Benchmark for Li2Ga2GeS6 (Fdd2)

Band gap. Calculations give 3.74 eV with DFT-HSE06, 4.61 eV with DD-RSH-CAM with spin-orbit coupling, 4.36 eV with DD-r²SCANH with spin-orbit coupling, 3.00 eV with DFT-r2SCAN and 2.96 eV with r²SCAN+rVV10. In the lab it is 3.72 eV (orthorhombic, 80 K), 3.65 eV and 3.36 eV (orthorhombic, approximate value).